r²SCAN+D3(BJ) gives monoclinic C24H16 (P21) (pressurized to 4 GPa) a softest optical mode frequency at q = 0 (negative if unstable) of 39.16 cm⁻¹.
MACE-MPA-0 (machine-learned potential) predicts that Ta3W2Mo3 (Pmmm) has a softest optical mode frequency at q = 0 (negative if unstable) of 115.3 cm⁻¹.
PET-MAD-S 1.6+D3(BJ) (machine-learned potential) gives tetragonal Ag5FCl4 (I4/mmm) a softest optical mode frequency at q = 0 (negative if unstable) of -28.65 cm⁻¹.
GGA-PBEsol predicts that rhombohedral rubidium dibromoiodide (R-3m) has a softest optical mode frequency at q = 0 (negative if unstable) of 45.17 cm⁻¹, an orientationally averaged electronic relative permittivity εr,∞ of 2.840, a directionally averaged long-wavelength refractive index of 1.685 and a birefringence (ne − no) of 0.595.
r²SCAN gives rhombohedral MgAlAsSe (R3m) a softest optical mode frequency at q = 0 (negative if unstable) of 66.45 cm⁻¹.
PET-OMat-S (machine-learned potential) predicts that hexagonal ordered Fe2Ga0.5Al0.5N (P-6m2) has a softest optical mode frequency at q = 0 (negative if unstable) of 73.62 cm⁻¹.
PET-OMat-S (machine-learned potential) predicts that tetragonal CrSn3 (I4/mmm) has a softest optical mode frequency at q = 0 (negative if unstable) of 26.56 cm⁻¹.
HSE gives tetragonal In4AgAl3 (P4/mmm) a softest optical mode frequency at q = 0 (negative if unstable) of 23.58 cm⁻¹.
HSE predicts that tetragonal Zr2FeIr2CoGa2 (P-4m2) has a softest optical mode frequency at q = 0 (negative if unstable) of 112.5 cm⁻¹.
r²SCAN+D3(BJ) predicts that Al2SeS (P-6m2) has a softest optical mode frequency at q = 0 (negative if unstable) of 23.81 cm⁻¹.
r²SCAN predicts that rhombohedral SrWF6 (R-3m) has a softest optical mode frequency at q = 0 (negative if unstable) of -63.92 cm⁻¹.
HSE gives rhombohedral Mg2Ir3Ga (R-3m) a softest optical mode frequency at q = 0 (negative if unstable) of -82.22 cm⁻¹.
PET-OMAD-S (machine-learned potential) predicts that Hg5MgSe5Te (Pmm2) has a softest optical mode frequency at q = 0 (negative if unstable) of 13.25 cm⁻¹.
HSEsol predicts that cubic TiCoCuZn (F-43m) has a softest optical mode frequency at q = 0 (negative if unstable) of 182.4 cm⁻¹.
PET-OMat-S (machine-learned potential) predicts that hexagonal HfTaSi (P-62m) has a softest optical mode frequency at q = 0 (negative if unstable) of 94.58 cm⁻¹.
GGA-PBEsol gives Pd5ZnBi (P4/mmm) a softest optical mode frequency at q = 0 (negative if unstable) of 82.41 cm⁻¹, a 589 nm reflectivity of 66.75 %, a refractive index n (λ = 589 nm) of 2.490, an optical extinction coefficient at a wavelength of 589 nm of 4.216, a refractive index n (λ = 193 nm) of 1.207 and an optical extinction coefficient at a wavelength of 193 nm of 1.637.
r²SCAN gives tetragonal PbAgTeF (P4/nmm) a softest optical mode frequency at q = 0 (negative if unstable) of 29.73 cm⁻¹.
SevenNet-0 (machine-learned potential) gives tetragonal ordered Ga2BiSe0.5S0.5 (I-4m2) a softest optical mode frequency at q = 0 (negative if unstable) of -132.7 cm⁻¹.
rVV10 predicts that trigonal ordered SnTe0.25S1.75 (P3m1) has a softest optical mode frequency at q = 0 (negative if unstable) of 60.50 cm⁻¹.
MACE-MPA-0 (machine-learned potential) gives orthorhombic Mn2Fe2Pt3 (Imm2) a softest optical mode frequency at q = 0 (negative if unstable) of 55.80 cm⁻¹.
GGA-PBEsol gives BaYLiTe3 (Cmcm) a softest optical mode frequency at q = 0 (negative if unstable) of 34.91 cm⁻¹.
PET-OMAD-S (machine-learned potential) predicts that tetragonal ordered Ti3In0.5Ga0.5N (P4/mmm) has a softest optical mode frequency at q = 0 (negative if unstable) of 120.2 cm⁻¹.
r²SCAN gives Y2NOCl (P3m1) a softest optical mode frequency at q = 0 (negative if unstable) of 116.2 cm⁻¹.
MACE-MPA-0 (machine-learned potential) gives rhombohedral Mn2Co3GaS8 (R-3m) (remark: not the ground state) a softest optical mode frequency at q = 0 (negative if unstable) of 89.26 cm⁻¹.